DFT results

We ran r2SCAN + SOC on electrons as charge carriers in BaIr$_{4}$S$_{8}$ [C2/m] (remark: The undoped crystal's own electrons and holes change the coefficient by 10 μV/K or more up to 10¹⁹ per cm³ at 900 K, and the second set's often at heavier doping and lower temperature too. Those values hang on the gap, and on giving electrons and holes the same relaxation time. r2SCAN usually makes a gap too narrow. HSE06 gives these bands a gap of 1.61 eV) and found that its thermoelectric power at 900 K and a carrier density of 1e+18 cm⁻³ is -327 μV/K, its thermoelectric power at 900 K and a carrier density of 1e+19 cm⁻³ is -530 μV/K, its thermoelectric power at 900 K and a carrier density of 1e+20 cm⁻³ is -348 μV/K and its thermoelectric power at 900 K and a carrier density of 1e+21 cm⁻³ is -152 μV/K.
When Mg$_{3}$WN$_{4}$ [Pmn2$_{1}$] is calculated with r²SCAN, the spontaneous polarization is 114 μC cm⁻², the upper bound on the polarization switching barrier is 75.3 meV per atom, the upper bound to the double-well depth of the polar distortion is 75.3 meV per atom, the upper bound on the ideal switching field is 24.5 MV/cm and the excess energy of the non-polar reference phase over the polar crystal is 75.3 meV per atom.